Simulation summary

At the PBEsol ΔSCF on r2SCAN+rVV10 geometries level, a C atom (in C10H26MoN3O; bonded to N and 3 C; one of 2 alike) of the adsorbed product of the step O-Mo(NtBu)2(NMe2)* + H2O → O-Mo(NtBu)(NHtBu)(NMe2)(OH)* (earlier: Mo(NtBu)2(NMe2)2 binds at O-H and loses NMe2 as HNMe2) on α-cristobalite SiO2(101) surface with 4.9 single silanol groups per nm² (0.61 nm⁻² coverage) (remark: its lab check passed, but had no case like this; the product may have lower forms) shows a BE(C 1s) relative to E_vac of the surface prior to adsorption (single-line experimental calibration) of 291.76 eV. At the HSE06 ΔSCF on r2SCAN+rVV10 geometries level, a C atom (in a molecule with no bond to the surface; bonded to H and 2 C; one of 5 alike) of intact adsorbed PhSH on hydroxylated α-Al2O3(0001) surface with 15.3 bridging OH groups per nm² (0.73 nm⁻² coverage) (remark: its lab check passed, but had no case like this) shows a BE(C 1s) relative to E_vac of the surface prior to adsorption (single-line experimental calibration) of 289.45 eV.